{"formula": "K2CuPbN6O12", "sg": "Fmmm", "case": "neutral N vacancy, 44-atom cell, from the pure elements", "xc": "HSE06 hybrid DFT", "remark": "doubtful: it includes the strain energy of another functional's geometry", "defect formation energy [eV]": 1.1}
{"formula": "TaSn3SSe7", "sg": "Pm", "case": "neutral interstitial O atom, 24-atom cell, from the pure elements", "xc": "rVV10", "defect formation energy [eV]": -1.4}
{"formula": "Cs2MnF2Cl4", "sg": "I4/mmm", "case": "neutral H interstitial, 36-atom cell, from the pure elements", "xc": "DFT (PBEsol)", "defect formation energy [eV]": 2.1}
{"formula": "Zn8SSe7", "sg": "P1", "case": "neutral interstitial Se, 32-atom cell, from the pure elements", "xc": "DFT-LDA", "remark": "doubtful: it includes the strain energy of another functional's geometry", "defect formation energy [eV]": 1.9}
{"formula": "Ga6AlAs6Sb", "sg": "R3m", "case": "neutral Ga monovacancy (site 6 of 6), 42-atom cell, from the pure elements", "xc": "OFR2", "remark": "doubtful: it includes the strain energy of another functional's geometry", "defect formation energy [eV]": 2.4}
{"formula": "Hf2Pt9Bi", "sg": "P4/mmm", "case": "neutral Pt-on-Hf antisite, 24-atom cell, from the pure elements", "xc": "SevenNet-l3i5 (machine-learned potential)", "defect formation energy [eV]": 4.5}
{"formula": "Cd4Zn3SeTe6", "sg": "R3m", "case": "neutral Te-on-Cd antisite (site 1 of 4), 42-atom cell, from the pure elements", "xc": "r2SCAN meta-GGA", "defect formation energy [eV]": 2.6}
{"formula": "Sr2Pd3Ge", "sg": "R-3m", "case": "neutral Pd monovacancy, 24-atom cell, from the pure elements", "xc": "DFT-LDA", "remark": "doubtful: it includes the strain energy of another functional's geometry", "defect formation energy [eV]": 1.7}
{"formula": "B2 RhGa", "case": "neutral Ga monovacancy, 32-atom cell, Rh-rich", "xc": "PET-MAD-S 1.6 (machine-learned potential)", "defect formation energy [eV]": -0.4}
{"formula": "TaMoS2Se2", "sg": "Pmc21", "case": "neutral S vacancy (next to 1 Mo and 2 Ta), 24-atom cell, from the pure elements", "xc": "r2SCAN+SOC", "remark": "doubtful: it includes the strain energy of another functional's geometry", "defect formation energy [eV]": 3.1}
{"formula": "BaCaGa2Si2", "sg": "P6_3/mmc", "case": "neutral Si-on-Ga antisite, 36-atom cell, from the pure elements", "xc": "PET-OMat-S (machine-learned potential)", "defect formation energy [eV]": 0.4}
{"formula": "In7N2PAs4", "sg": "Imm2", "case": "neutral P-on-In antisite (site 5 of 7), 28-atom cell, from the pure elements", "xc": "HSE06 hybrid DFT", "remark": "doubtful: it includes the strain energy of another functional's geometry", "defect formation energy [eV]": 0.7}
{"formula": "Pd3Ag2Al", "sg": "C2/m", "case": "neutral Pd monovacancy (13-fold site), 36-atom cell, from the pure elements", "xc": "DFT (PBEsol)", "defect formation energy [eV]": 1.5}
{"formula": "Li2Cd2PSb", "sg": "R3m", "case": "neutral interstitial Cd, 24-atom cell, from the pure elements", "xc": "r2SCAN+D4", "remark": "doubtful: it includes the strain energy of another functional's geometry", "defect formation energy [eV]": 2.1}
{"formula": "Al8As3Sb5", "sg": "Pm", "case": "neutral As-on-Sb antisite (site 1 of 4), 64-atom cell, from the pure elements", "xc": "PET-OMat-S (machine-learned potential)", "defect formation energy [eV]": -0.6}
{"formula": "B4N3P", "sg": "Amm2", "case": "neutral B monovacancy (next to 2 N), 64-atom cell, from the pure elements", "xc": "DFT (PBEsol)", "defect formation energy [eV]": -0.6}
{"formula": "Ti2Pd2GaBi", "sg": "I-42d", "case": "neutral Ti-on-Bi antisite, 24-atom cell, from the pure elements", "xc": "HSE06 hybrid DFT", "remark": "doubtful: it includes the strain energy of another functional's geometry", "defect formation energy [eV]": 2.4}
{"formula": "MgCdHg2Se4", "sg": "P3m1", "case": "neutral Mg monovacancy, 32-atom cell, from the pure elements", "xc": "r2SCAN meta-GGA", "defect formation energy [eV]": 5.1}
{"formula": "Zr3TiO8", "sg": "I-42m", "case": "neutral Ti-on-Zr antisite (8-fold site), 24-atom cell, from the pure elements", "xc": "DFT-LDA", "remark": "doubtful: it includes the strain energy of another functional's geometry", "defect formation energy [eV]": 2.8}
{"formula": "YNi3Si2", "sg": "P6_3/mmc", "case": "neutral Y monovacancy, 36-atom cell, from the pure elements", "xc": "SevenNet-0 (machine-learned potential)", "defect formation energy [eV]": 3.3}
{"formula": "In3Ga3Al2As8", "sg": "R3m", "case": "neutral In-on-Ga antisite (site 1 of 3), 64-atom cell, from the pure elements", "xc": "MACE-MPA-0 (machine-learned potential)", "defect formation energy [eV]": 0.2}
{"formula": "CdS", "sg": "P1", "case": "neutral Cd monovacancy (site 6 of 6), 36-atom cell, Cd-rich", "xc": "BLYP", "remark": "doubtful: it includes the strain energy of another functional's geometry", "defect formation energy [eV]": 3.3}
{"formula": "SrLaAgSe3", "sg": "C2/m", "case": "neutral Ag-on-La antisite, 36-atom cell, from the pure elements", "xc": "r2SCAN meta-GGA", "remark": "doubtful: it includes the strain energy of another functional's geometry", "defect formation energy [eV]": 6.7}
{"formula": "CuInTe2", "sg": "R3m", "case": "neutral In-on-Cu antisite, 28-atom cell, from the pure elements", "xc": "DFT (PBEsol)", "defect formation energy [eV]": 0.8}
{"formula": "Mg5Sc4", "sg": "I4/mmm", "case": "neutral Sc-on-Mg antisite (next to 8 Mg and 4 Sc), 27-atom cell, Sc-rich", "xc": "DFT (PBEsol)", "defect formation energy [eV]": 0.6}
{"formula": "BaMg4Ge3", "sg": "P4/mmm", "case": "neutral interstitial Ge, 32-atom cell, from the pure elements", "xc": "DFT (PBEsol)", "defect formation energy [eV]": 0.9}
{"formula": "Sc6Ag5Bi", "sg": "Immm", "case": "neutral Sc monovacancy (next to 7 Ag, 1 Bi and 6 Sc), 24-atom cell, from the pure elements", "xc": "r2SCAN+SOC", "remark": "doubtful: it includes the strain energy of another functional's geometry", "defect formation energy [eV]": 1.4}
{"formula": "PtAu3", "sg": "C2/m", "case": "neutral Au monovacancy (site 2 of 3), 32-atom cell, Pt-rich", "xc": "HSE06 hybrid DFT", "remark": "doubtful: it includes the strain energy of another functional's geometry", "defect formation energy [eV]": 1.0}
{"formula": "Ag8Cu", "sg": "P-3m1", "case": "neutral Cu-on-Ag antisite (site 4 of 4), 36-atom cell, Ag-rich", "xc": "r2SCAN meta-GGA", "defect formation energy [eV]": 0.1}
{"formula": "MgCu2O4", "sg": "Imma", "case": "neutral Mg-on-Cu antisite (6-fold site), 28-atom cell, from the pure elements", "xc": "SevenNet-l3i5 (machine-learned potential)", "defect formation energy [eV]": -3.3}
{"formula": "Pb4SnS4Se", "sg": "C2/m", "case": "neutral interstitial H atom, 30-atom cell, from the pure elements", "xc": "PET-MAD-S 1.6 (machine-learned potential)", "defect formation energy [eV]": 1.2}
{"formula": "WMo3S6Te2", "sg": "Pm", "case": "neutral interstitial Te, 24-atom cell, from the pure elements", "xc": "PET-OMAD-S (machine-learned potential)", "remark": "doubtful: it includes the strain energy of another functional's geometry", "defect formation energy [eV]": 2.3}